Simulation summary

- Na2Li8U11W2O44 in P-1: r²SCAN shifted to the HSE06 gap with spin–orbit coupling refractive index for 589 nm light polarised at an angle of 37° to the a-axis 2.08, refractive index for 589 nm light polarised at an angle of 56° to the a-axis 2.11, refractive index at 589 nm for light polarized at 22° to b 2.14